First-principles data

formula	case	method	remark	oxygen-17 quadrupolar coupling C_Q [MHz]
non-crystalline InGaZnO$_4$	O atom (bonded to 1 In, 1 Ga and 1 Zn; 2.74 Å from the defect) at interstitial H (charge -1; as a hydroxyl; nearest metals Ga at 2.4 Å, In at 2.6 Å, Ga at 2.7 Å, Zn at 2.8 Å and In at 3.3 Å)	HSE06 on r2SCAN geometries	such values missed their lab check; a learned potential made the glass; it may ionize in a larger cell; metals trap two of the electrons, and in HSE06 such forms are almost never as stable as charge +1	6.31